DFT results

AgInTe$_2$ in I$\bar{4}$2d, +0.5% equibiaxial strain in (100) by PBEsol (remark: doubtful: the gap is so narrow that the bands may be crossed or inverted) → calculated E$_g$^dir 0.077 eV; vs expt.: unstrained AgInTe2 (I-42d): smallest direct gap 1.12 eV (300 K, absorption)